Simulation summary

Task: estimate the HSE06 + spin-orbit coupling result for mobile electrons in CdZn₄Te₄Se (Imm2).
Answer: thermopower at 600 K for a doping level of 1e+18 cm⁻³ -315 uV/K, thermopower at 600 K for a doping level of 1e+19 cm⁻³ -140 uV/K and thermopower at 600 K for a doping level of 1e+20 cm⁻³ -52 uV/K

Q: What does r²SCAN + spin-orbit coupling give for mobile electrons in Ga₂Te₂S (Imm2)?
A: The thermopower at 600 K for a doping level of 1e+18 cm⁻³ is -565 uV/K, the thermopower at 600 K for a doping level of 1e+19 cm⁻³ is -370 uV/K, the thermopower at 600 K for a doping level of 1e+20 cm⁻³ is -200 uV/K and the thermopower at 600 K for a doping level of 1e+21 cm⁻³ is -98 uV/K.

Q: What does r²SCAN + spin-orbit coupling give for mobile electrons in Hf₂RuPdSb₂ (I-42d) (remark: The undoped crystal's own electrons and holes change the coefficient by 10 μV/K or more up to 10¹⁹ per cm³ at 900 K, and the second set's often at heavier doping and lower temperature too. Those values hang on the gap, and on giving electrons and holes the same relaxation time. HSE06 gives these bands a gap of 1.12 eV)?
A: The thermopower at 600 K for a doping level of 1e+18 cm⁻³ is -616 uV/K, the thermopower at 600 K for a doping level of 1e+19 cm⁻³ is -420 uV/K, the thermopower at 600 K for a doping level of 1e+20 cm⁻³ is -229 uV/K and the thermopower at 600 K for a doping level of 1e+21 cm⁻³ is -82 uV/K.

Q: What does r²SCAN + spin-orbit coupling give for electrons in SrVO2(PO4) (P21/c) (remark: The electrons are so heavy that they may hop rather than move in bands, which the calculation assumes)?
A: The thermopower at 600 K for a doping level of 1e+18 cm⁻³ is -780 uV/K, the thermopower at 600 K for a doping level of 1e+19 cm⁻³ is -582 uV/K, the thermopower at 600 K for a doping level of 1e+20 cm⁻³ is -383 uV/K and the thermopower at 600 K for a doping level of 1e+21 cm⁻³ is -183 uV/K.

Q: What does HSE06 + spin-orbit coupling give for p-type carriers in Y₆UO₁₂ (R-3) (remark: The holes are so heavy that they may hop rather than move in bands, which the calculation assumes)?
A: The thermopower at 600 K for a doping level of 1e+18 cm⁻³ is 831 uV/K, the thermopower at 600 K for a doping level of 1e+19 cm⁻³ is 633 uV/K, the thermopower at 600 K for a doping level of 1e+20 cm⁻³ is 434 uV/K and the thermopower at 600 K for a doping level of 1e+21 cm⁻³ is 234 uV/K.

Q: What does r²SCAN + spin-orbit coupling give for p-type carriers in ferroelectric lithium niobate?
A: The thermopower at 600 K for a doping level of 1e+18 cm⁻³ is 878 uV/K, the thermopower at 600 K for a doping level of 1e+19 cm⁻³ is 679 uV/K, the thermopower at 600 K for a doping level of 1e+20 cm⁻³ is 481 uV/K and the thermopower at 600 K for a doping level of 1e+21 cm⁻³ is 286 uV/K.

Task: estimate the HSE06 + spin-orbit coupling result for mobile electrons in AgInZrS₄ (Imma).
Answer: thermopower at 600 K for a doping level of 1e+18 cm⁻³ -478 uV/K, thermopower at 600 K for a doping level of 1e+19 cm⁻³ -284 uV/K, thermopower at 600 K for a doping level of 1e+20 cm⁻³ -124 uV/K and thermopower at 600 K for a doping level of 1e+21 cm⁻³ -78 uV/K

Q: What does r²SCAN + spin-orbit coupling give for p-type carriers in Au₂B₂SeS₃ (C2)?
A: The thermopower at 600 K for a doping level of 1e+18 cm⁻³ is 576 uV/K, the thermopower at 600 K for a doping level of 1e+19 cm⁻³ is 381 uV/K, the thermopower at 600 K for a doping level of 1e+20 cm⁻³ is 211 uV/K and the thermopower at 600 K for a doping level of 1e+21 cm⁻³ is 114 uV/K.

Q: What does r²SCAN + spin-orbit coupling give for p-type carriers in Ag₂BeSnS₄ (I-42m) (remark: The undoped crystal's own electrons and holes change the coefficient by 10 μV/K or more up to 10¹⁹ per cm³ at 900 K, and the second set's often at heavier doping and lower temperature too. Those values, of which some even have their sign reversed, hang on the gap, and on giving electrons and holes the same relaxation time. r2SCAN usually makes a gap too narrow. HSE06 gives these bands a gap of 1.45 eV)?
A: The thermopower at 600 K for a doping level of 1e+18 cm⁻³ is 710 uV/K, the thermopower at 600 K for a doping level of 1e+19 cm⁻³ is 518 uV/K, the thermopower at 600 K for a doping level of 1e+20 cm⁻³ is 323 uV/K and the thermopower at 600 K for a doping level of 1e+21 cm⁻³ is 147 uV/K.

Task: estimate the r²SCAN + spin-orbit coupling result for p-type carriers in InTeSe₃ (P2₁/m) (remark: The undoped crystal's own electrons and holes change the coefficient by 10 μV/K or more up to 10²¹ per cm³ at 300 K, up to 10²¹ at 600 K and up to 10²¹ at 900 K, and the second set's often at heavier doping and lower temperature too. Those values hang on the overlap, and on giving electrons and holes the same relaxation time. r2SCAN can close a real gap. HSE06 gives these bands no gap).
Answer: thermopower at 600 K for a doping level of 1e+18 cm⁻³ 12 uV/K, thermopower at 600 K for a doping level of 1e+19 cm⁻³ 13 uV/K, thermopower at 600 K for a doping level of 1e+20 cm⁻³ 16 uV/K and thermopower at 600 K for a doping level of 1e+21 cm⁻³ 37 uV/K

Q: What does r²SCAN + spin-orbit coupling give for mobile electrons in CaHPO₄·2H₂O (Cc)?
A: The thermopower at 600 K for a doping level of 1e+18 cm⁻³ is -496 uV/K, the thermopower at 600 K for a doping level of 1e+19 cm⁻³ is -300 uV/K and the thermopower at 600 K for a doping level of 1e+20 cm⁻³ is -126 uV/K.

Task: estimate the r²SCAN + spin-orbit coupling result for holes in Mg2TeSe (Cm).
Answer: thermopower at 600 K for a doping level of 1e+18 cm⁻³ 666 uV/K, thermopower at 600 K for a doping level of 1e+19 cm⁻³ 468 uV/K, thermopower at 600 K for a doping level of 1e+20 cm⁻³ 270 uV/K and thermopower at 600 K for a doping level of 1e+21 cm⁻³ 77 uV/K

Q: What does HSE06 + spin-orbit coupling give for holes in Al2BiSb (I-42d)?
A: The thermopower at 600 K for a doping level of 1e+18 cm⁻³ is 506 uV/K, the thermopower at 600 K for a doping level of 1e+19 cm⁻³ is 310 uV/K and the thermopower at 600 K for a doping level of 1e+20 cm⁻³ is 136 uV/K.

Q: What does r²SCAN + spin-orbit coupling give for p-type carriers in Ba₃Bi₂Te₂S₄ (R-3m) (remark: The undoped crystal's own electrons and holes change the coefficient by 10 μV/K or more up to 10¹⁸ per cm³ at 300 K, up to 10¹⁹ at 600 K and up to 10²⁰ at 900 K, and the second set's often at heavier doping and lower temperature too. Those values, of which some even have their sign reversed, hang on the gap, and on giving electrons and holes the same relaxation time. r2SCAN usually makes a gap too narrow. HSE06 gives these bands a gap of 0.33 eV)?
A: The thermopower at 600 K for a doping level of 1e+18 cm⁻³ is -88 uV/K, the thermopower at 600 K for a doping level of 1e+19 cm⁻³ is 182 uV/K, the thermopower at 600 K for a doping level of 1e+20 cm⁻³ is 89 uV/K and the thermopower at 600 K for a doping level of 1e+21 cm⁻³ is 19 uV/K.

Q: What does HSE06 + spin-orbit coupling give for mobile electrons in Sr₇Hf(BO₃)₆ (R-3)?
A: The thermopower at 600 K for a doping level of 1e+18 cm⁻³ is -519 uV/K, the thermopower at 600 K for a doping level of 1e+19 cm⁻³ is -323 uV/K, the thermopower at 600 K for a doping level of 1e+20 cm⁻³ is -143 uV/K and the thermopower at 600 K for a doping level of 1e+21 cm⁻³ is -27 uV/K.

Task: estimate the r²SCAN + spin-orbit coupling result for mobile electrons in calcium orthostannate (Ca₂SnO₄) (Pbam).
Answer: thermopower at 600 K for a doping level of 1e+18 cm⁻³ -464 uV/K, thermopower at 600 K for a doping level of 1e+19 cm⁻³ -270 uV/K and thermopower at 600 K for a doping level of 1e+20 cm⁻³ -104 uV/K

Q: What does HSE06 + spin-orbit coupling give for p-type carriers in NASICON-type silver titanium phosphate?
A: The thermopower at 600 K for a doping level of 1e+18 cm⁻³ is 770 uV/K, the thermopower at 600 K for a doping level of 1e+19 cm⁻³ is 572 uV/K, the thermopower at 600 K for a doping level of 1e+20 cm⁻³ is 374 uV/K and the thermopower at 600 K for a doping level of 1e+21 cm⁻³ is 184 uV/K.

Task: estimate the r²SCAN + spin-orbit coupling result for electrons in Hg3CdS4 (I-42m) (remark: The undoped crystal's own electrons and holes change the coefficient by 10 μV/K or more up to 10¹⁸ per cm³ at 600 K and up to 10¹⁹ at 900 K, and the second set's often at heavier doping and lower temperature too. Those values hang on the gap, and on giving electrons and holes the same relaxation time. r2SCAN usually makes a gap too narrow. HSE06 gives these bands a gap of 0.82 eV).
Answer: thermopower at 600 K for a doping level of 1e+18 cm⁻³ -142 uV/K and thermopower at 600 K for a doping level of 1e+19 cm⁻³ -90 uV/K

Q: What does r²SCAN + spin-orbit coupling give for p-type carriers in LuBiO₃ (R3c)?
A: The thermopower at 600 K for a doping level of 1e+18 cm⁻³ is 846 uV/K, the thermopower at 600 K for a doping level of 1e+19 cm⁻³ is 648 uV/K, the thermopower at 600 K for a doping level of 1e+20 cm⁻³ is 449 uV/K and the thermopower at 600 K for a doping level of 1e+21 cm⁻³ is 250 uV/K.

Task: estimate the r²SCAN + spin-orbit coupling result for electrons in Ba2SnSe2S2 (P21/m).
Answer: thermopower at 600 K for a doping level of 1e+18 cm⁻³ -539 uV/K, thermopower at 600 K for a doping level of 1e+19 cm⁻³ -345 uV/K, thermopower at 600 K for a doping level of 1e+20 cm⁻³ -181 uV/K and thermopower at 600 K for a doping level of 1e+21 cm⁻³ -78 uV/K

Q: What does HSE06 + spin-orbit coupling give for p-type carriers in Ba₃TeS₂ (P-3m1)?
A: The thermopower at 600 K for a doping level of 1e+18 cm⁻³ is 568 uV/K, the thermopower at 600 K for a doping level of 1e+19 cm⁻³ is 371 uV/K, the thermopower at 600 K for a doping level of 1e+20 cm⁻³ is 183 uV/K and the thermopower at 600 K for a doping level of 1e+21 cm⁻³ is 68 uV/K.

Q: What does r²SCAN + spin-orbit coupling give for p-type carriers in Mg₃HgO₄ (Cmmm) (remark: The undoped crystal's own electrons and holes change the coefficient by 10 μV/K or more up to 10¹⁸ per cm³ at 900 K, and the second set's often at heavier doping and lower temperature too. Those values hang on the gap, and on giving electrons and holes the same relaxation time. r2SCAN usually makes a gap too narrow. HSE06 gives these bands a gap of 2.09 eV)?
A: The thermopower at 600 K for a doping level of 1e+18 cm⁻³ is 697 uV/K, the thermopower at 600 K for a doping level of 1e+19 cm⁻³ is 499 uV/K, the thermopower at 600 K for a doping level of 1e+20 cm⁻³ is 301 uV/K and the thermopower at 600 K for a doping level of 1e+21 cm⁻³ is 120 uV/K.

Q: What does r²SCAN + spin-orbit coupling give for holes in MgTiSiO5 (Cc) (remark: The holes are so heavy that they may hop rather than move in bands, which the calculation assumes)?
A: The thermopower at 600 K for a doping level of 1e+18 cm⁻³ is 830 uV/K, the thermopower at 600 K for a doping level of 1e+19 cm⁻³ is 632 uV/K, the thermopower at 600 K for a doping level of 1e+20 cm⁻³ is 434 uV/K and the thermopower at 600 K for a doping level of 1e+21 cm⁻³ is 236 uV/K.

Task: estimate the HSE06 + spin-orbit coupling result for holes in InGeSe3 (P-31m).
Answer: thermopower at 600 K for a doping level of 1e+18 cm⁻³ 674 uV/K, thermopower at 600 K for a doping level of 1e+19 cm⁻³ 476 uV/K, thermopower at 600 K for a doping level of 1e+20 cm⁻³ 279 uV/K and thermopower at 600 K for a doping level of 1e+21 cm⁻³ 100 uV/K

Q: What does r²SCAN + spin-orbit coupling give for p-type carriers in Cs₃B₆H₁₂S₄Br (P6₃mc) (remark: The holes are so heavy that they may hop rather than move in bands, which the calculation assumes)?
A: The thermopower at 600 K for a doping level of 1e+18 cm⁻³ is 747 uV/K, the thermopower at 600 K for a doping level of 1e+19 cm⁻³ is 548 uV/K, the thermopower at 600 K for a doping level of 1e+20 cm⁻³ is 350 uV/K and the thermopower at 600 K for a doping level of 1e+21 cm⁻³ is 155 uV/K.

Task: estimate the HSE06 + spin-orbit coupling result for mobile electrons in ZnSeO₃·H₂O (P2₁/c).
Answer: thermopower at 600 K for a doping level of 1e+18 cm⁻³ -796 uV/K, thermopower at 600 K for a doping level of 1e+19 cm⁻³ -597 uV/K, thermopower at 600 K for a doping level of 1e+20 cm⁻³ -399 uV/K and thermopower at 600 K for a doping level of 1e+21 cm⁻³ -203 uV/K

Task: estimate the r²SCAN + spin-orbit coupling result for p-type carriers in Sr₄Sn₄O₁₁ (Pm) (remark: The undoped crystal's own electrons and holes change the coefficient by 10 μV/K or more up to 10¹⁹ per cm³ at 600 K and up to 10²⁰ at 900 K, and the second set's often at heavier doping and lower temperature too. Those values, of which some even have their sign reversed, hang on the gap, and on giving electrons and holes the same relaxation time. r2SCAN usually makes a gap too narrow. HSE06 gives these bands a gap of 0.64 eV).
Answer: thermopower at 600 K for a doping level of 1e+18 cm⁻³ -122 uV/K, thermopower at 600 K for a doping level of 1e+19 cm⁻³ 271 uV/K, thermopower at 600 K for a doping level of 1e+20 cm⁻³ 232 uV/K and thermopower at 600 K for a doping level of 1e+21 cm⁻³ 66 uV/K

Q: What does HSE06 + spin-orbit coupling give for p-type carriers in β-silver aluminate?
A: The thermopower at 600 K for a doping level of 1e+18 cm⁻³ is 793 uV/K, the thermopower at 600 K for a doping level of 1e+19 cm⁻³ is 595 uV/K, the thermopower at 600 K for a doping level of 1e+20 cm⁻³ is 398 uV/K and the thermopower at 600 K for a doping level of 1e+21 cm⁻³ is 210 uV/K.

Q: What does r²SCAN + spin-orbit coupling give for p-type carriers in SnGe₂F₈ (C2/m)?
A: The thermopower at 600 K for a doping level of 1e+18 cm⁻³ is 781 uV/K, the thermopower at 600 K for a doping level of 1e+19 cm⁻³ is 583 uV/K, the thermopower at 600 K for a doping level of 1e+20 cm⁻³ is 385 uV/K and the thermopower at 600 K for a doping level of 1e+21 cm⁻³ is 186 uV/K.

Task: estimate the r²SCAN + spin-orbit coupling result for p-type carriers in potassium dimesoperiodate (K₄I₂O₉) (P6₃/mmc) (remark: The holes are so heavy that they may hop rather than move in bands, which the calculation assumes).
Answer: thermopower at 600 K for a doping level of 1e+18 cm⁻³ 735 uV/K, thermopower at 600 K for a doping level of 1e+19 cm⁻³ 537 uV/K, thermopower at 600 K for a doping level of 1e+20 cm⁻³ 338 uV/K and thermopower at 600 K for a doping level of 1e+21 cm⁻³ 135 uV/K

Q: What does r²SCAN + spin-orbit coupling give for mobile electrons in Ba₅TeS₄ (C2/m)?
A: The thermopower at 600 K for a doping level of 1e+18 cm⁻³ is -592 uV/K, the thermopower at 600 K for a doping level of 1e+19 cm⁻³ is -395 uV/K, the thermopower at 600 K for a doping level of 1e+20 cm⁻³ is -205 uV/K and the thermopower at 600 K for a doping level of 1e+21 cm⁻³ is -57 uV/K.

Q: What does HSE06 + spin-orbit coupling give for mobile electrons in K₂AgNbS₄ (Fddd)?
A: The thermopower at 600 K for a doping level of 1e+18 cm⁻³ is -747 uV/K, the thermopower at 600 K for a doping level of 1e+19 cm⁻³ is -548 uV/K, the thermopower at 600 K for a doping level of 1e+20 cm⁻³ is -350 uV/K and the thermopower at 600 K for a doping level of 1e+21 cm⁻³ is -150 uV/K.